First-principles data

MgSb2Se2S2 (Pnma) was studied in r²SCAN with the gap of HSE06, with independent particles, where its maximum principal index of refraction at λ = 1310 nm equals 3.38.

Within r²SCAN with the gap of HSE06, with independent particles, MgThSe3 (Cmcm) is found to have a maximum principal index of refraction at λ = 1310 nm of 2.87.

Within r²SCAN with the gap of HSE06, with independent particles, Cu5AgAl6Si11P20Se4 (P1) is found to have a maximum principal index of refraction at λ = 1310 nm of 3.12.

Within r²SCAN with the gap of HSE06, with independent particles, Cu4Al4Si7P12Se4 (P1) is found to have a maximum principal index of refraction at λ = 1310 nm of 3.07.

YCu3S3 (R-3) was studied in r²SCAN with the gap of HSE06, with independent particles, where its maximum principal index of refraction at λ = 1310 nm equals 2.96.

Within r²SCAN with the gap of HSE06, with independent particles, YSb3Se6 (P21/c) (gap: HSE06, wavelength: 1310, height: 262) is found to have a maximum principal index of refraction at λ = 1310 nm of 3.29.